Computed values

Compound & System & Theory & Remark & Electronic energy of the singlet state with respect to the triplet state [eV] \\
\hline
gaseous WI5⁻ & triplet, anion of: tungsten pentaiodide & B2GP-PLYP-D3(BJ)//ωB97X-D3(BJ) & the singlet is spin-contaminated, so the true gap is probably about twice this & 0.31 \\
gaseous WH2Cl⁺ & triplet, cation of: chlorodihydridotungsten & PBE0-D3(BJ)//ωB97X-D3(BJ) & the singlet is spin-contaminated, so the true gap is probably about twice this & 0.34 \\
gaseous ReF3 & name: rhenium trifluoride & PBE0-D3(BJ)//ωB97X-D3(BJ) & the singlet is spin-contaminated, so the true gap is probably about twice this & 0.38 \\
gaseous Nb(NtBu)Br2⁻ & triplet, anion of: dibromo(tert-butylimido)niobium & ωB97M-V//ωB97X-D3(BJ) & the singlet is spin-contaminated, so the true gap may differ much & 0.15 \\